Crystal & Symmetry & Theory & Remark & Result \\
\hline
LiAg2F4 & #70 & HSE06 hybrid DFT & - & computed energy gap 0.00 eV \\
SnV6O12 & R-3 & r2SCAN+U & - & first-neighbor distance r(V–O) 1.96 Å; first-neighbor distance r(Sn–O) 2.03 Å \\
Sc5Ga2Ge & #140 & r2SCAN meta-GGA & - & size of the Ge NMR quadrupolar coupling C_Q 7.75 MHz; highest Ge NQR frequency 1.29 MHz \\
LiAc2IrO6 & #14 & r2SCAN meta-GGA & - & mean atoms-in-molecules (AIM) basin volume for Li 2.8 Å^3; mean atoms-in-molecules (AIM) basin volume for Ac 20.1 Å^3; mean atoms-in-molecules (AIM) basin volume for Ir 10.7 Å^3; mean atoms-in-molecules (AIM) basin volume for O 12.3 Å^3 \\
Au6Zn & #123 & r2SCAN meta-GGA & - & optical dielectric constant (real part, 633 nm) -15; absorptive part ε_2 of the complex permittivity for 633 nm light 7.7 \\
lanthanum ytterbium oxide perovskite & - & r2SCAN meta-GGA & - & ΔE_f -3.58 eV per atom \\
Ba5In2Ge & #140 & r2SCAN meta-GGA & - & electron occupation of the 4s subshell per germanium atom 1.8; barycentre of the filled part of the Ge 4s band referenced to the Fermi energy -7.09 eV; electron occupation of the 4p subshell per germanium atom 4.2; barycentre of the filled part of the Ge 4p band referenced to the Fermi energy -0.86 eV \\
BaSn2IF5 & #51 & r2SCAN meta-GGA & - & first-neighbor distance r(Sn–F) 2.08 Å; first-neighbor distance r(Ba–F) 2.67 Å; first-neighbor distance r(I–F) 3.61 Å \\
ZrNbMn4 & #12 & r2SCAN meta-GGA & metallic, and in good metals electrons carry most of the heat & bulk/shear modulus ratio 1.03; longitudinal sound velocity 5.44 km s⁻¹; sound velocity v_T (shear mode) 3.54 km s⁻¹; Debye velocity 3.88 km s⁻¹; T_D 462 K; theoretical minimum κ_L 1.1 W/m-K \\
Er2MgGe2 & #127 & r2SCAN meta-GGA & - & shear modulus 65.0 GPa; Young's modulus (Y) 154 GPa; Poisson ratio 0.19; volumetric mass density 7.76 g/cm³; bulk modulus of elasticity 82.1 GPa; elastic anisotropy (universal index) 0.32 \\
RbSb & #14 & r2SCAN+rVV10 & - & conduction-band density-of-states effective mass 0.82 m0; conduction-band effective DOS at 300 K 1.9e+19 cm^-3; energy separation to the next conduction band 0.31 eV; effective mass (holes) 1.4 m0; valence band DOS mass 3.0 m0; effective density of states in the valence band at 300 K 1.3e+20 cm^-3 \\
CaTeO3 (calcium tellurite) & #62 & r2SCAN meta-GGA & - & valence-band separation E_v1 − E_v2 0.00 eV \\